First-principles data

## Y4SiSeS2 (space group P2/m)
DFT-r2SCAN results
resistivity times mean free path along worst axis: 23.5 ×10⁻¹⁶ Ω m²

## Zr₂MnIr₃ (space group R3̄m)
DFT-r2SCAN results
resistivity times mean free path along worst axis: 18.6 ×10⁻¹⁶ Ω m²

## ZnIn₄Ga₅ (space group C2)
DFT-r2SCAN results
resistivity times mean free path along worst axis: 12.5 ×10⁻¹⁶ Ω m²

## PdRhTe₆ (space group R3̄)
r2SCAN+rVV10 results
resistivity times mean free path along worst axis: 22.0 ×10⁻¹⁶ Ω m²

## Tl₃Cr₂PaS₆ (space group C2/m)
DFT-r2SCAN results
resistivity times mean free path along worst axis: 620 ×10⁻¹⁶ Ω m²

## BaMg₄AgZn₂ (space group R3̄m)
DFT-r2SCAN results
resistivity times mean free path along worst axis: 47.3 ×10⁻¹⁶ Ω m²

## CuAu₁₄In (space group Amm2)
DFT-r2SCAN results
resistivity times mean free path along worst axis: 12.1 ×10⁻¹⁶ Ω m²

## Sc₂Ta (space group C2/m)
DFT-r2SCAN results
resistivity times mean free path along worst axis: 33.8 ×10⁻¹⁶ Ω m²